Simulation summary

crystal	system	functional	remark	result
methyl-functionalized amorphous SiO2 (model of SiOCH) with 2.8 Si-CH3/nm² and 1.4 OH/nm²	butanal adsorbed, slab cell with a surface area of 1.45 nm²	transition-state theory on HSE06-D3(BJ)//r²SCAN+rVV10	not checked against measurements; one patch of a glass that a learned potential made; the slab may have a lower form	activation energy for molecular desorption from the Arrhenius equation at 250 °C 0.79 eV; lg(k_des/s⁻¹), molecular desorption, T = 150 °C 8.0; lg(k_des/s⁻¹), molecular desorption, T = 250 °C 9.8; lg(k_des/s⁻¹), molecular desorption, T = 350 °C 11.0; lg(k_des/s⁻¹), molecular desorption, T = 450 °C 11.8
pristine Mo(110)	trimethylindium adsorbed on a full inhibitor layer of butanethiol (bound by BuSH → C4H9S* + ½ H2; 5.9 per nm²), slab cell with a surface area of 1.54 nm²	transition-state theory on optB88-vdW//r²SCAN+rVV10	not checked against measurements; with estimated vibrations	activation energy for molecular desorption from the Arrhenius equation at 250 °C 0.43 eV; lg(k_des/s⁻¹), molecular desorption, T = 150 °C 11.2; lg(k_des/s⁻¹), molecular desorption, T = 250 °C 12.2; lg(k_des/s⁻¹), molecular desorption, T = 350 °C 12.8
bare TiN(100)	RuO4 adsorbed on a full inhibitor layer of 1,3-dimethylimidazol-2-ylidene (bound by IMe → C5H7N2* + ½ H2; 3.4 per nm²), less one molecule per cell,, 1.78 nm² cell	transition-state theory on optB88-vdW//r²SCAN+rVV10	not checked against measurements; its electronic state is in doubt; with estimated vibrations	activation energy for molecular desorption from the Arrhenius equation at 250 °C 6.63 eV; lg(k_des/s⁻¹), molecular desorption, T = 150 °C -61.2; lg(k_des/s⁻¹), molecular desorption, T = 250 °C -46.1; lg(k_des/s⁻¹), molecular desorption, T = 350 °C -35.9
amorphous Si3N4 with 4.3 NH2 and 4.3 NH per nm²	(1-ethyl-1,4-cyclohexadiene)(ethylbenzene)ruthenium adsorbed on a full inhibitor layer of butanal (bound by butanal → C4H8O*; 0.9 per nm²), 1.16 nm² cell	transition-state theory on rev-vdW-DF2//r²SCAN+rVV10	not checked against measurements; one patch of a glass that a learned potential made; the slab has a lower form; with estimated vibrations	activation energy for molecular desorption from the Arrhenius equation at 250 °C 0.82 eV; lg(k_des/s⁻¹), molecular desorption, T = 150 °C 9.2; lg(k_des/s⁻¹), molecular desorption, T = 250 °C 11.1; lg(k_des/s⁻¹), molecular desorption, T = 350 °C 12.4
a-Al2O3 with a surface OH coverage of 7.2 per nm²	MoCl5 adsorbed on a full inhibitor layer of phenol (bound by phenol + OH* → C6H5O* + H2O; 3.6 per nm²), slab cell with a surface area of 1.11 nm²	transition-state theory on r²SCAN+rVV10	not checked against measurements; one patch of a glass that a learned potential made; the slab has a lower form; with estimated vibrations	activation energy for molecular desorption from the Arrhenius equation at 400 °C 0.54 eV; log10 A (s⁻¹), molecular desorption, 400 °C 16.5; lg(k_des/s⁻¹), molecular desorption, T = 250 °C 11.3; lg(k_des/s⁻¹), molecular desorption, T = 400 °C 12.5; lg(k_des/s⁻¹), molecular desorption, T = 550 °C 13.2
bare amorphous HfO2	MoO2Cl2 adsorbed, 1.19 nm² cell	transition-state theory on optB88-vdW//r²SCAN+rVV10	not checked against measurements; one patch of a glass that a learned potential made	activation energy for molecular desorption from the Arrhenius equation at 250 °C 2.69 eV; lg(k_des/s⁻¹), molecular desorption, T = 150 °C -14.1; lg(k_des/s⁻¹), molecular desorption, T = 250 °C -7.9; lg(k_des/s⁻¹), molecular desorption, T = 350 °C -3.8; lg(k_des/s⁻¹), molecular desorption, T = 450 °C -0.8
W(110)-(2×1)-O (0.5 ML, threefold hollow sites)	(dimethylamino)trimethylsilane adsorbed, slab cell with a surface area of 1.13 nm²	transition-state theory on rev-vdW-DF2//r²SCAN+rVV10	not checked against measurements	activation energy for molecular desorption from the Arrhenius equation at 250 °C 0.60 eV; lg(k_des/s⁻¹), molecular desorption, T = 150 °C 10.6; lg(k_des/s⁻¹), molecular desorption, T = 250 °C 12.0; lg(k_des/s⁻¹), molecular desorption, T = 350 °C 12.9
pristine Pt(111)	MoF6 adsorbed, slab cell with a surface area of 1.07 nm²	transition-state theory on optB88-vdW//r²SCAN+rVV10	not checked against measurements; a structure isn't fully relaxed; its electronic state is in doubt	activation energy for molecular desorption from the Arrhenius equation at 250 °C 0.43 eV; lg(k_des/s⁻¹), molecular desorption, T = 150 °C 9.9; lg(k_des/s⁻¹), molecular desorption, T = 250 °C 10.9; lg(k_des/s⁻¹), molecular desorption, T = 350 °C 11.5; lg(k_des/s⁻¹), molecular desorption, T = 450 °C 12.0
pristine Cu(111)	bis(cyclopentadienyl)cobalt adsorbed, slab cell with a surface area of 0.88 nm²	transition-state theory on rev-vdW-DF2//r²SCAN+rVV10	this method missed its lab check on desorption	activation energy for molecular desorption from the Arrhenius equation at 250 °C 0.95 eV; lg(k_des/s⁻¹), molecular desorption, T = 150 °C 5.7; lg(k_des/s⁻¹), molecular desorption, T = 250 °C 7.9; lg(k_des/s⁻¹), molecular desorption, T = 350 °C 9.3; lg(k_des/s⁻¹), molecular desorption, T = 450 °C 10.3
a-Si2N2O with mixed termination (1.7 NH2 + 3.4 OH + 3.4 NH per nm²)	tetrakis(ethylmethylamido)hafnium adsorbed, slab cell with a surface area of 1.18 nm²	transition-state theory on ωB97M-V//r²SCAN+rVV10	not checked against measurements; crowded by its periodic images; one patch of a glass that a learned potential made; the slab has a lower form	activation energy for molecular desorption from the Arrhenius equation at 250 °C 1.30 eV; lg(k_des/s⁻¹), molecular desorption, T = 150 °C 6.9; lg(k_des/s⁻¹), molecular desorption, T = 250 °C 9.9; lg(k_des/s⁻¹), molecular desorption, T = 350 °C 11.9
pristine Ru(0001)	MoCl5 adsorbed on a full inhibitor layer of butanal (bound by butanal → C4H7O* + ½ H2; 3.8 per nm²), slab cell with a surface area of 1.57 nm²	transition-state theory on optB88-vdW//r²SCAN+rVV10	not checked against measurements; it binds more strongly between the inhibitors; the adsorbed precursor is ionized, so this holds only at about one per cell; with estimated vibrations	activation energy for molecular desorption from the Arrhenius equation at 400 °C 1.22 eV; lg(k_des/s⁻¹), molecular desorption, T = 250 °C 5.1; lg(k_des/s⁻¹), molecular desorption, T = 400 °C 7.7; lg(k_des/s⁻¹), molecular desorption, T = 550 °C 9.4
bare WC(0001), ending in W	bis(ethylcyclopentadienyl)ruthenium adsorbed, 0.88 nm² cell	transition-state theory on rev-vdW-DF2//r²SCAN+rVV10	not checked against measurements; crowded by its periodic images; the adsorbed molecule has a nearly broken bond	activation energy for molecular desorption from the Arrhenius equation at 250 °C 3.20 eV; lg(k_des/s⁻¹), molecular desorption, T = 150 °C -19.3; lg(k_des/s⁻¹), molecular desorption, T = 250 °C -12.0; lg(k_des/s⁻¹), molecular desorption, T = 350 °C -7.0; lg(k_des/s⁻¹), molecular desorption, T = 450 °C -3.5
amorphous MoO3 with an OH density of 4.1 nm⁻², as a model of native Mo oxide	(cyclopentadienyl)tris(dimethylamido)hafnium adsorbed, slab cell with a surface area of 1.46 nm²	transition-state theory on optB88-vdW//r²SCAN+rVV10	not checked against measurements; an electron probably moves on adsorption; its electronic state is in doubt; one patch of a glass that a learned potential made	activation energy for molecular desorption from the Arrhenius equation at 250 °C 1.26 eV; lg(k_des/s⁻¹), molecular desorption, T = 150 °C 5.8; lg(k_des/s⁻¹), molecular desorption, T = 250 °C 8.7; lg(k_des/s⁻¹), molecular desorption, T = 350 °C 10.6; lg(k_des/s⁻¹), molecular desorption, T = 450 °C 12.0
a-TiO2 with a surface OH coverage of 4.1 per nm²	tricarbonyl(trimethylenemethane)ruthenium adsorbed on a full inhibitor layer of ethanol (bound by EtOH + OH* → C2H5O* + H2O; 4.1 per nm²), slab cell with a surface area of 1.46 nm²	transition-state theory on ωB97M-V//r²SCAN+rVV10	not checked against measurements; one patch of a glass that a learned potential made; with estimated vibrations	activation energy for molecular desorption from the Arrhenius equation at 250 °C 0.63 eV; lg(k_des/s⁻¹), molecular desorption, T = 150 °C 10.0; lg(k_des/s⁻¹), molecular desorption, T = 250 °C 11.4; lg(k_des/s⁻¹), molecular desorption, T = 350 °C 12.4
AlN(0001) with 0.75 ML NH2 + 0.25 ML NH3 on the surface Al atoms	bis(ethylcyclopentadienyl)ruthenium adsorbed, slab cell with a surface area of 1.00 nm²	transition-state theory on optB88-vdW//r²SCAN+rVV10	not checked against measurements; crowded by its periodic images; the polar slab has an unscreened field	activation energy for molecular desorption from the Arrhenius equation at 250 °C 0.90 eV; lg(k_des/s⁻¹), molecular desorption, T = 150 °C 6.6; lg(k_des/s⁻¹), molecular desorption, T = 250 °C 8.7; lg(k_des/s⁻¹), molecular desorption, T = 350 °C 10.0; lg(k_des/s⁻¹), molecular desorption, T = 450 °C 11.0
hydroxylated (-111) surface of monoclinic ZrO2, with 4.5 bridging OH groups per nm²	H2O adsorbed on a full inhibitor layer of acetic acid (bound by AcOH + OH* → C2H3O2* + H2O; 4.5 per nm²), slab cell with a surface area of 1.33 nm²	transition-state theory on ωB97M-V//r²SCAN+rVV10	r2SCAN+rVV10 missed its lab check on layers' densities and losses	activation energy for molecular desorption from the Arrhenius equation at 250 °C 1.13 eV; lg(k_des/s⁻¹), molecular desorption, T = 150 °C 3.0; lg(k_des/s⁻¹), molecular desorption, T = 250 °C 5.6; lg(k_des/s⁻¹), molecular desorption, T = 350 °C 7.3; lg(k_des/s⁻¹), molecular desorption, T = 450 °C 8.5